Compound & Symmetry & Theory & Elastic constant (C11) [GPa] & Elastic constant (C12) [GPa] & Elastic constant (C13) [GPa] & Elastic constant (C33) [GPa] & Elastic constant (C44) [GPa] & Elastic constant (C14) [GPa] \\
\hline
Al$_8$Y$_3$La & P3m1 & r2SCAN & 165 & 37.8 & 45.5 & 131 & 64.3 & 0.1 \\